Computed values

* wurtzite AlN, Zn dopant on an Al site next to a H interstitial defect, charge -1, spin 1/2, about Cs symmetry, nucleus: Al with 4 N at 1.87 to 1.90 Å, 4.0 Å from the atom with the most spin: PBEsol on HSE06 geometries (remark: this charge is never the stable one) ²⁷Al quadrupolar coupling constant 1.89 MHz, Voronoi spin population of the atom 0.012 electrons